Calculated properties

diamond cubic Si [Fd-3m], Pt on Si's site, charge -1, spin 1/2, about C1 symmetry, nucleus: Si with 1 Pt at 2.32 Å and 3 Si at 2.34 to 2.40 Å, 2.32 Å from the atom with the most spin
functional: hybrid DFT (HSE06)
remark: not the lowest state that a search found; the ground state is unsure; rough, as it's sensitive to the k-mesh; the isotropic part lacks core polarization
principal ²⁹Si hyperfine value (smallest in size): -58.7 MHz
principal ²⁹Si hyperfine value (middle in size): -60.6 MHz
principal ²⁹Si hyperfine value (largest in size): -96.8 MHz

4H-SiC [P63mc], point defect Cr(Si), 4H polytype, charge 0, spin 1, on the quasi-cubic site of Si, about C3v symmetry, nucleus: Si with 4 C at 1.88 to 1.90 Å, 3.12 Å from the atom with the most spin, mean of 3 alike
functional: hybrid DFT (HSE06)
remark: the isotropic part lacks core polarization
principal ²⁹Si hyperfine value (smallest in size): -11.8 MHz
principal ²⁹Si hyperfine value (middle in size): -12.0 MHz
principal ²⁹Si hyperfine value (largest in size): -15.3 MHz